formula & case & theory & remark & fifth-to-third-layer segregation energy, negative if favourable [eV] \\
\hline
clean AlN(11-20) & neutral Mg atom on Al's site, 1.07 nm² cell & r2SCAN+rVV10 & this method missed its lab check; a state is metallic, and so sensitive to the k-mesh & -0.17 \\